HSE06 hybrid DFT gives an Al atom (bonded to 4 O at 1.74 to 1.84 Å; 2.1 Å from the defect's centre; 5.0 Å into the amorphous Al2O3 from the interface) at an O vacancy (charge 0; 5.2 Å into the amorphous Al2O3 from the interface) in a stack of amorphous Al2O3 on an amorphous In3GaZn2O8 substrate (remark: one small model of the interface) an Al IAO charge (ground state) of 1.26 e. HSE06 hybrid DFT gives an Al atom (bonded to 4 O at 1.67 to 1.89 Å; 2.7 Å from the defect's centre; 4.1 Å into the amorphous Al2O3 from the interface) at an O vacancy with added N (charge +5; 1.8 Å into the amorphous Al2O3 from the interface) in a stack of amorphous Al2O3 on an amorphous InGaZnO4 substrate (remark: one small model of the interface; includes a wider rearrangement of the stack; an unsure alignment; atoms move off their sites) an Al IAO charge (ground state) of 1.37 e.